First-principles data

Task: estimate the r²SCAN result for Ti3SnN2 (space group P63/mmc).
Answer: density 6.37 g/cm³, energy relative to the most stable decomposition products 33 meV per atom, cohesive energy 5.88 eV atom⁻¹ and D(EF) 0.60 per eV per atom

Q: What does r²SCAN+U give for ZnNiGeO4 (space group P4122)?
A: The cell volume per atom is 10 Å³/atom.

Q: What does r²SCAN+rVV10 give for KSbS2 (space group C2/c)?
A: The total magnetic moment per atom is 0.0 μ_B/atom.

Q: What does HSE give for Cu2GeSeS2 (space group Imm2) (temperature: 300)?
A: The κL along the highest-κL direction (BTE, HSE06, 300 K) is 4.20 W/m·K, the κL,avg (300 K, isotopically pure, BTE, HSE06) is 3.54 W/m·K, the HSE06-BTE ratio of four-phonon to total scattering for heat-conducting modes at T = 300 K is 16.6 %, the mean free path above which phonons carry half of the heat at 300 K (Boltzmann transport, HSE06) is 98.3 nm, the aa component of the lattice thermal conductivity tensor at 300 K (phonon Boltzmann equation, DFT-HSE06) is 4.20 W/m·K and the phononic thermal conductivity κph parallel to the crystallographic b axis at 300 K from the BTE at the HSE06 level is 3.38 W/m·K.